Simulation summary

Task: estimate the PBEsol on HSE06 geometries result for the N vacancy complexed with H at an interstitial site in wurtzite AlN (charge -1, spin 1/2, about C1 symmetry, nucleus: Al with 1 H at 1.65 Å and 3 N at 1.94 to 1.96 Å, 3.08 Å from the atom with the most spin, mean of 2 alike).
Answer: e²qQ/h of ²⁷Al 8.76 MHz and net unpaired spin inside the atomic Voronoi polyhedron 0.109 electrons

Q: What does PBEsol on HSE06 geometries give for a vacancy of Al in theta-Al2O3 [C2/m] (charge 0, spin 3/2, on the Al site with 4 O at a mean 1.77 Å, about C2 symmetry, nucleus: Al with 4 O at 1.75 to 1.79 Å, 3.4 Å from the atom with the most spin, mean of 2 alike) (remark: the ground state is unsure)?
A: The e²qQ/h of ²⁷Al is -7.30 MHz and the net unpaired spin inside the atomic Voronoi polyhedron is -0.001 electrons.